First-principles data

YAgTe2O8 in I-4, No. 82 was studied in r²SCAN, where its C11 equals 170 GPa, its C12 equals 92.2 GPa, its C13 equals 64.0 GPa, its C33 equals 132 GPa, its C44 equals 25.2 GPa and its C66 equals 40.4 GPa. Within r2SCAN+rVV10, SrLaCuTe2Se in Cmcm, No. 63 is found to have a bulk modulus B_0 of 46 GPa. Cs3Pb2CdBr9 in P-3m1, No. 164 was studied in r2SCAN shifted to the HSE06 gap + spin-orbit coupling, where its refractive index perpendicular to the c axis at 589 nm equals 2.23 and its refractive index n_c at 589 nm equals 2.24. Within r²SCAN, Mn2Pd6Sn in P-1, No. 2 is found to have an unsigned on-site spin magnetic moment (Mn, w/ SOC) of 4.13 μB. Within r²SCAN, Ag3WBr2Cl6 in C2/m is found to have an average on-site plus induced spin moment μ_s per W of 0.99 μB. KNO2 in P2_1/c, No. 14 was studied in r²SCAN, where its hole effective mass along a direction 9° from [10−1] equals 18 m_e, its hole effective mass along the b axis equals 22 m_e and its hole effective mass along a direction 18° from [101] equals 26 m_e. Within r²SCAN, PdAu2Sn6 in C2/m is found to have a formation energy of -0.1 eV per atom. Y2MgInN in P4/mmm, No. 123 was studied in r²SCAN, where its unscreened plasma frequency equals 1.09 eV, its RMS Fermi velocity equals 4.12 ×10⁵ m/s, its bulk resistivity × electron mean free path equals 202 ×10⁻¹⁶ Ω m², its lowest plasma frequency ω_p equals 1.06 eV, its ħω_p (max) equals 1.17 eV and its resistivity × MFP along the best axis equals 190 ×10⁻¹⁶ Ω m². Within r2SCAN+rVV10 shifted to the HSE06 gap, Fr2SeBr4 in I4/mmm is found to have a refractive index perpendicular to the c axis at 589 nm of 2.18 and a refractive index n_c at 589 nm of 1.67. Ba4AgAuI2 in P2/m, No. 10 was studied in r2SCAN+rVV10, where its Ba 5p electron count per atom (filled states) equals 6.0, its Ba 5p-band center vs. E_F (occupied states) equals -14.64 eV, its Ag 4d electron count per atom (filled states) equals 9.9, its Ag 4d-band center vs. E_F (occupied states) equals -5.26 eV, its Au 5d electron count per atom (filled states) equals 9.8 and its Au 5d-band center vs. E_F (occupied states) equals -4.85 eV. Within r2SCAN+U, BaCu(PO4)Cl in P2_12_12_1, No. 19 is found to have a Ba 5p electron count per atom (filled states) of 6.0, an occupied Ba 5p band center relative to the valence band maximum of -10.40 eV, a Cu 3d electron count per atom (filled states) of 9.2, an occupied Cu 3d band center relative to the valence band maximum of -3.37 eV, a P 3p electron count per atom (filled states) of 1.0 and an occupied P 3p band center relative to the valence band maximum of -5.41 eV. PaNbO5 in P222_1, No. 17 was studied in r2SCAN shifted to the HSE06 gap, where its direct optical absorption onset E_onset at 1 μm⁻¹ equals 4.40 eV, its calculated absorption onset energy minus bandgap equals 0.40 eV, its direct optical absorption onset E_onset at 10 μm⁻¹ equals 4.74 eV, its linear absorption coefficient (direct transitions, 589 nm) equals 0.00 per μm and its limiting efficiency of a 0.5-micrometre-thick solar cell based on the direct absorption spectrum equals 0.0 %. Within r2SCAN+rVV10, Ba6Te5S in C2/m, No. 12 is found to have a mean Bader effective charge Q_B of Ba of 1.42 e, a mean Bader effective charge Q_B of Te of -1.41 e and a mean Bader effective charge Q_B of S of -1.49 e. Sr2ScAg3Sn4 in P-4m2, No. 115 was studied in r²SCAN, where its Ag–Sn nearest-neighbor distance equals 2.73 Å, its Sc–Sn nearest-neighbor distance equals 2.89 Å and its Sr–Ag nearest-neighbor distance equals 3.49 Å. CoCr2Ti3(PO4)6 in P1, No. 1 was studied in r2SCAN+U, where its Co 3d electron count per atom (filled states) equals 7.2, its occupied Co 3d band center relative to the valence band maximum equals -3.27 eV, its Cr 3d electron count per atom (filled states) equals 4.3, its occupied Cr 3d band center relative to the valence band maximum equals -2.00 eV, its Ti 3d electron count per atom (filled states) equals 1.9 and its occupied Ti 3d band center relative to the valence band maximum equals -6.46 eV. Within r²SCAN, Na2Sc2RuO6 in C2/m is found to have a magnetic moment of 0.0 Bohr magnetons per atom. Within r²SCAN, Hf5AlSn2 in I4/mcm is found to have a shear elastic modulus of 57.7 GPa, a Young's modulus (Y) of 150 GPa, a Poisson's ratio ν of 0.30, a mass per unit volume of 11.4 g/cm3, a bulk modulus under hydrostatic loading of 122 GPa and a universal anisotropy index A^U of 0.62. Ca2Cu4ZnGe3 in P-4m2, No. 115 was studied in r²SCAN, where its Bader volume averaged over Ca sites equals 13.5 Å^3, its Bader volume averaged over Cu sites equals 16.1 Å^3, its Bader volume averaged over Zn sites equals 16.0 Å^3 and its Bader volume averaged over Ge sites equals 21.1 Å^3. Within r²SCAN, Ta2Nb3W3 in Immm, No. 71 is found to have a shear elastic modulus of 69.0 GPa, a Young's modulus (Y) of 188 GPa, a Poisson's ratio ν of 0.36, a mass per unit volume of 14.4 g/cm3, a bulk modulus under hydrostatic loading of 226 GPa and a universal anisotropy index A^U of 0.40. Within r²SCAN, Y2MnNiAl4 in Amm2, No. 38 is found to have a ρ × λ (worst axis) of 62.7 ×10⁻¹⁶ Ω m². W2Ru5AlB2 in P4/mbm, No. 127 was studied in r²SCAN, where its absorption cross section per particle volume (C_abs/V) for a small sphere immersed in water, 400 to 700 nm equals 8.5 μm²/μm³ and its absorption cross section per particle volume (C_abs/V) for a small sphere immersed in water, 700 to 1350 nm equals 2.5 μm²/μm³. Sc2HfCo2 in Cmmm, No. 65 was studied in r²SCAN, where its Bader volume averaged over Sc sites equals 17.0 Å^3, its Bader volume averaged over Hf sites equals 13.8 Å^3 and its Bader volume averaged over Co sites equals 22.0 Å^3. Within r2SCAN+rVV10 shifted to the HSE06 gap, C5H6N6 in P2/c is found to have a static refractive index n(0) of 1.70, an electronic dielectric constant of 2.87, a refractive index at a wavelength of 589 nm of 1.72, a zero-frequency electronic birefringence Δn(0) of 0.134, a birefringence Δn at 589 nm of 0.144 and an Abbe number V_d of 42. Within r²SCAN, ZrCo2Cu in P4/mmm is found to have a reflectance at 450 nm of 60 %, a reflectance at 550 nm of 63 %, a reflectance at 633 nm of 61 % and a reflectance at 650 nm of 61 %.